orthorhombic LaGaOTe2 in Pca2_1 was studied in MACE-MPA-0 (machine-learned potential), where its cell volume per atom equals 25.3 Å³ per atom.

BaRhGe3 in Fmm2 was studied in MACE-MPA-0 (machine-learned potential), where its cell volume per atom equals 21.9 Å³ per atom.

cubic cobalt palladium carbide (Co3PdC) in Pm-3m was studied in HISS, where its cell volume per atom equals 11.6 Å³ per atom.

tetragonal silver rubidium vanadium oxide (AgRb2VO4) in I-42m (at 2.5 GPa) was studied in PET-MAD-S 1.6+D3(BJ) (machine-learned potential), where its cell volume per atom equals 17.6 Å³ per atom.